[PBEsol on r2SCAN geometries] bare Si(100), with buckled dimers (p(2×2)), one impact of a neutral 50 eV Ar atom, incident at 75° from the normal, on a line that passes 0.90 Å from Si at the top and 1.96 Å from Si 0.7 Å below the top, slab at 0 K (remark: not checked against measurements; one trajectory, not a mean; too near zero to tell its sign): residual energy change ΔE (relaxed slab and departed species at rest minus unperturbed slab and free projectile) = 0.08 eV